Computed values

At the HSE06 hybrid DFT level, an O vacancy with 2 La in place of 2 Hf beside it near the interface of orthorhombic HfO2(100) on amorphous SiO2 (0.7 Å into the orthorhombic HfO2 from interface 1) (remark: one site in one model; a metastable level; includes a wider rearrangement of the stack; this method missed its lab check) shows a (0/-1) charge transition level above the VBM of orthorhombic HfO$_{2}$ of 5.93 eV and a (-1/-2) charge transition level above the VBM of orthorhombic HfO$_{2}$ of 4.94 eV.